DFT results

CuCo5Se8 (F-43m, no. 216), using the CuCo5S8 cell parameters by PBEsol => mean distance to the nearest neighbour 2.162 Å, mean distance from the Se site to its 4 nearest neighbours 2.214 Å